First-principles data

| Formula | Symmetry | Functional | Reflectance dip wavelength [nm] | Minimum reflectance of the dip [%] |
|---|---|---|---|---|
| Ca3Cu4Ga4 | I-43m | r2SCAN meta-GGA | 600 | 57 |
| CeAu2Cd | Fm-3m | r2SCAN meta-GGA | 430 | 39 |
| CaNi6Sb4 | P-6m2 | r2SCAN meta-GGA | 410 | 41 |
| Ba4YCu3O9 | Pm-3n | r2SCAN meta-GGA | 740 | 5 |
| La2Cu3Zn4Al | P-4m2 | r2SCAN meta-GGA | 580 | 54 |
| RbTh2Se6 | Immm | r2SCAN+rVV10 | 440 | 22 |
| Sr3Mg2In4 | C2/m | r2SCAN meta-GGA | 420 | 50 |
| Sc5Pd6Ga | Immm | r2SCAN meta-GGA | 410 | 28 |
| Ti8Bi | I4/mmm | r2SCAN meta-GGA | 540 | 49 |
| HfZrMoZn | P4mm | r2SCAN meta-GGA | 540 | 45 |
| WCr2Al | Fm-3m | r2SCAN meta-GGA | 660 | 48 |
| Y2ZrRh3 | P-3m1 | r2SCAN meta-GGA | 450 | 36 |
| TaMo3Ga2C2 | P3m1 | r2SCAN meta-GGA | 530 | 44 |
| Ba2In3Ge | Pmm2 | r2SCAN meta-GGA | 520 | 39 |
| Ru3IrO8 | Immm | r2SCAN meta-GGA | 500 | 14 |
| Sr2Pd4GeSb3 | P-4m2 | r2SCAN meta-GGA | 430 | 21 |
| HfTiIrPd | F-43m | r2SCAN meta-GGA | 460 | 26 |
| LaZn2P2 | P-3m1 | r2SCAN meta-GGA | 750 | 22 |
| CaPdAu4 | F-43m | r2SCAN meta-GGA | 490 | 51 |
| La2NiPd3Al2 | P3m1 | r2SCAN meta-GGA | 480 | 41 |
| SrAg2AlS4 | I222 | r2SCAN meta-GGA | 500 | 13 |
| Sc3Rh5Pd2P2 | I4/mmm | r2SCAN meta-GGA | 460 | 51 |
| ScPdCuGa | F-43m | r2SCAN meta-GGA | 430 | 31 |
| BaCaGaGeN | P21/m | r2SCAN meta-GGA | 720 | 35 |